Simulation summary

formula; symmetry; case; theory; result
Cd2MgSe2Te; Immm; -; GGA-PBEsol; electronic density of states near the Fermi level (within about 0.2 eV) 0.131 states/eV per atom
tetragonal Ti2Nb2N3; I4/mmm; -; vdW-DF-cx; electronic density of states near the Fermi level (within about 0.2 eV) 0.467 states/eV per atom
SbRh3; Pm-3m; on the lattice of VRh3; vdW-DF3-opt2; "electronic density of states near the Fermi level (within about 0.2 eV) 0.513 states/eV per atom; avg. Fermi velocity vF 3.688 10⁵ m/s"
tetragonal TiVZn4; P4/mmm; -; rev-vdW-DF2; electronic density of states near the Fermi level (within about 0.2 eV) 0.635 states/eV per atom
trigonal MgYCu2Si2; P-3m1; in the MgYPt2Si2 lattice; SCAN; electronic density of states near the Fermi level (within about 0.2 eV) 0.327 states/eV per atom
trigonal Sn2TiTe6; P-3m1; -; rVV10; "electronic density of states near the Fermi level (within about 0.2 eV) 0.670 states/eV per atom; Voigt–Reuss–Hill shear modulus 10.64 GPa; Hill-averaged Young's modulus 28.76 GPa; c11 60.17 GPa; c12 24.42 GPa; c13 21.88 GPa"
hexagonal YCo3B2; P6/mmm; -; HSE12s; electronic density of states near the Fermi level (within about 0.2 eV) 0.270 states/eV per atom
orthorhombic AgAl7; Pmmm; -; DFT-LDA; electronic density of states near the Fermi level (within about 0.2 eV) 0.398 states/eV per atom
Ta2WSiC4; P3m1; +0.8% biaxial strain in the (0001) plane; GGA-PBEsol; "electronic density of states near the Fermi level (within about 0.2 eV) 0.495 states/eV per atom; elastic strain energy 1.648 meV per atom; avg. in-plane stress (+ = tension) 2.423 GPa"
ScRhPtPd; Pmmm; -; HSE; "electronic density of states near the Fermi level (within about 0.2 eV) 0.761 states/eV per atom; avg. Fermi velocity vF 4.602 10⁵ m/s; Voigt–Reuss–Hill shear modulus 85.16 GPa; Hill-averaged Young's modulus 222.5 GPa; Poisson's ratio (Voigt–Reuss–Hill average) 0.306; speed of sound (longitudinal, polycrystalline) 5.004 km s⁻¹"
hexagonal LaPdSi; P-6m2; -1.2% strain applied along the [1-100] axis; LDA (VWN); "electronic density of states near the Fermi level (within about 0.2 eV) 0.766 states/eV per atom; avg. Fermi velocity vF 3.756 10⁵ m/s"
monoclinic chromium gallium carbide; C2/m; -; DFT-LDA; "electronic density of states near the Fermi level (within about 0.2 eV) 0.960 states/eV per atom; avg. Fermi velocity vF 2.044 10⁵ m/s; spin polarization ratio near the Fermi energy -4.12 %; max. atomic spin moment ms 0.809 μB"
YTa2Ge2; I4/mmm; -; DFT-LDA; electronic density of states near the Fermi level (within about 0.2 eV) 0.293 states/eV per atom
A15 vanadium-gallium; -; (001)-plane biaxial strain: +1.5%; DFT-LDA; "electronic density of states near the Fermi level (within about 0.2 eV) 1.596 states/eV per atom; elastic strain energy 0.759 meV per atom; avg. in-plane stress (+ = tension) 1.783 GPa"
monoclinic TiSnS3Se; Pm; under an applied pressure of 2 GPa; r2SCAN+D3(BJ); electronic density of states near the Fermi level (within about 0.2 eV) 0.151 states/eV per atom
CaYNi2; P4/mmm; on the lattice of CaYPt2; GGA-PBEsol; "electronic density of states near the Fermi level (within about 0.2 eV) 0.602 states/eV per atom; avg. Fermi velocity vF 4.390 10⁵ m/s"
tetragonal Co5Al4Pb; P4/mmm; -; AM05; electronic density of states near the Fermi level (within about 0.2 eV) 0.556 states/eV per atom
rhombohedral GaAlO2; R-3m; -2.4% strain applied along the [1-100] axis; AM05; "electronic density of states near the Fermi level (within about 0.2 eV) 0.019 states/eV per atom; elastic strain energy 6.225 meV per atom; axial stress under uniaxial loading (tensile positive) -7.833 GPa"
B2 PdLi; -; -; TM; "electronic density of states near the Fermi level (within about 0.2 eV) 0.363 states/eV per atom; avg. Fermi velocity vF 7.113 10⁵ m/s"
RuPt; P4/mmm; +4.5% shear strain between [100] and [001]; r²SCAN; "electronic density of states near the Fermi level (within about 0.2 eV) 1.369 states/eV per atom; avg. Fermi velocity vF 4.915 10⁵ m/s; elastic strain energy 19.04 meV per atom; shearing stress 9.332 GPa"
Zr3S5Te; P3m1; -; rVV10; electronic density of states near the Fermi level (within about 0.2 eV) 0.244 states/eV per atom
Sc2ZnSi2; P4/mbm; -; HSEsol; electronic density of states near the Fermi level (within about 0.2 eV) 0.204 states/eV per atom
hexagonal Cu3Ag3Al2; P-62m; -; optB88-vdW; electronic density of states near the Fermi level (within about 0.2 eV) 0.225 states/eV per atom
CsCl-type ruthenium aluminide; -; -; GGA-PBEsol; "electronic density of states near the Fermi level (within about 0.2 eV) 0.779 states/eV per atom; avg. Fermi velocity vF 5.674 10⁵ m/s; polarization-averaged intraband plasma energy 7.890 eV; ⟨ρλ⟩ (orientational average) 5.513 10⁻¹⁶ Ω m²"
TaGe2; Fddd; -; HSE; electronic density of states near the Fermi level (within about 0.2 eV) 0.239 states/eV per atom
MgLaNi2As2; P-3m1; -; MS0; electronic density of states near the Fermi level (within about 0.2 eV) 0.444 states/eV per atom
orthorhombic ZrTiHfN3; Imm2; in the ZrTiNbN3 lattice; GGA-PBEsol; "electronic density of states near the Fermi level (within about 0.2 eV) 0.368 states/eV per atom; polarization-averaged intraband plasma energy 7.773 eV; ⟨ρλ⟩ (orientational average) 6.883 10⁻¹⁶ Ω m²"
trigonal ZnLaPt2Al2; P-3m1; in the MgLaPt2Al2 lattice; HSE; electronic density of states near the Fermi level (within about 0.2 eV) 0.400 states/eV per atom
tetragonal V3Mo2Rh; P4/mmm; -; DFT-LDA; electronic density of states near the Fermi level (within about 0.2 eV) 0.859 states/eV per atom
tetragonal Ti4CoAg; P4/mmm; -; r²SCAN; "electronic density of states near the Fermi level (within about 0.2 eV) 0.580 states/eV per atom; spin polarization ratio near the Fermi energy 7.54 %; max. atomic spin moment ms 1.175 μB"
tetragonal Ti2PtAu; P4/mmm; -; LDA (VWN); "electronic density of states near the Fermi level (within about 0.2 eV) 1.066 states/eV per atom; avg. Fermi velocity vF 3.861 10⁵ m/s"
orthorhombic molybdenum monocarbide; Cmcm; -; GGA-PBEsol; "electronic density of states near the Fermi level (within about 0.2 eV) 0.487 states/eV per atom; avg. Fermi velocity vF 5.921 10⁵ m/s"